Compound & Symmetry & System & Theory & Remark & Result \\
\hline
Cu2ScAlSe4 & I-42m & - & N12 & doubtful & directionally averaged hole effective mass (harmonic mean) 0.932 mₑ \\
ordered AgCl0.5I0.5 & P3m1 & +1.5% axial strain in the [11-20] direction & PBEsol & - & frequency of the lowest Γ-point optical mode (negative values denote imaginary frequencies) 15.39 cm⁻¹ \\